Calculated properties

- CaSc0.5V1.5O4 in P2_1/c, random-alloy phase: HSE theoretical band gap 2.82 eV
- tetragonal Mn2Ca3O6(001) in I4/mmm, outermost layer Ca, subsurface O, from the bulk band edges: r2SCAN+U electron affinity 2.00 eV